1. TaN(001)/m-HfO₂(001)/TaN(001) stack, mean line of the regular Hf atoms 3 to 5.5 Å from the metal in the monoclinic HfO2(001) in a stack: PBEsol on r2SCAN geometries (remark: one small model of the interface; the stack has a lower, rebuilt form; the frozen core made Hf's shifts 21% too large in test molecules) std. dev. over atoms of the initial-state Hf 4f BE shift 0.36 eV